compound, system, method, remark, result
reaction TiCpCl3(g) + 3 Al(CH3)3(g) + 9/2 H2(g) → TiAl(s) + AlCp(g) + AlCl3(g) + 9 CH4(g), -, r2SCAN+rVV10//rev-vdW-DF2, "this method missed its lab check, putting depositions too far uphill", "reaction energy (electronic) -4.40 eV; free energy change of the reaction at 200 °C, 1 bar of each gas -4.46 eV; free energy change of the reaction at 300 °C, 1 bar of each gas -4.61 eV; free energy change of the reaction at 400 °C, 1 bar of each gas -4.73 eV"
"In-Ga-Zn oxide (amorphous, 1:1:2 metal atomic ratio)", "O atom (bonded to 1 In, 1 Ga and 2 Zn; 2.39 Å from the defect) at an O vacancy holding one H (charge -1; as H on metal; the missing O was bonded to 1 In, 1 Ga and 2 Zn; nearest metals In at 1.7 Å, In at 2.1 Å, Zn at 2.2 Å, Ga at 2.7 Å and Zn at 3.2 Å)", HSE06 on r2SCAN geometries, "such values missed their lab check; a learned potential made the glass; metals trap two of the electrons, and in HSE06 such forms are almost never as stable as charge +1; includes a lasting rearrangement of the glass", C_Q (e²qQ/h) of ¹⁷O 3.33 MHz
the gas-phase reaction PH2(tBu) → PH2 + tBu, -, a collision-limit estimate on ωB97M(2)//PBE0-D3(BJ), not checked against measurements, log10 of an upper bound on the high-pressure rate constant in s⁻¹ at 200 °C -11.9; log10 of an upper bound on the high-pressure rate constant in s⁻¹ at 300 °C -6.4; log10 of an upper bound on the high-pressure rate constant in s⁻¹ at 400 °C -2.7
bare Mo(110), "Mo atom (in C10H24MoN3; bonded to 3 N, and to 2 Mo of the surface) of reacted Mo(NtBu)2(NMe2)2 (split into C10H24MoN3 (on Mo) and C2H6N (on Mo)), coverage 0.65 per nm²", RPBE ΔSCF on r2SCAN+rVV10 geometries, not checked against measurements; other products may be lower; less sure for a transition metal in a compound, "core-level Mo 3d5/2 binding-energy shift (relative to Mo bonded to 4 N in gaseous Mo(NtBu)2(NMe2)2, after adding the adsorbate-free surface's work function) -2.15 eV"
a-SiO2 slab with 4.1 surface OH per nm², "reaction O-H* + Si2H6 → O-SiH2(SiH3)* + H2, lateral cell area 1.45 nm², under 10 Pa of gas", transition-state theory on optB88-vdW//r2SCAN+rVV10, not checked against measurements; one patch of a glass that a learned potential made; the slab has a lower form, log10 of the desorption rate constant of the gaseous product in s⁻¹ at 250 °C 12.4
"hydroxylated monoclinic HfO2(-111), with 2.3 terminal OH and 2.3 bridging OH per nm²", "surface Hf atom (bonded to 6 O, and to F of the adsorbate; 1.9 Å below the adsorbate-free surface's top heavy atom) beside intact adsorbed CF4, coverage 0.76 per nm²", HSE06 ΔSCF on r2SCAN+rVV10 geometries, "its lab check passed, but had no case like this; less sure for a transition metal in a compound", Hf 4f7/2 binding energy shift relative to the substrate peak 0.24 eV
Mo(C6H6)(NH3)* → Mo(C6H6)(NH2)* + H* on the Mo/N-terminated β-Mo2N(001) surface, -, r2SCAN+rVV10//rev-vdW-DF2, "the same calculation in rev-vdW-DF2 missed its lab check; close to its periodic image, so may depend on the cell's size", "forward barrier Ea,fwd, referenced to the adsorbed reactant 1.03 eV"
Ta in place of one Ru atom 2.1 Å below the Ru(0001) surface, -, r2SCAN+rVV10 on rescaled rev-vdW-DF2 geometries, the same calculation in rev-vdW-DF2 missed its lab check on pure metals, "substitution energy E_sub (Ta on the Ru site, elemental solid reference states) -1.22 eV; E_segr from a like site at 4.2 Å depth to this site (negative if exothermic) -0.54 eV"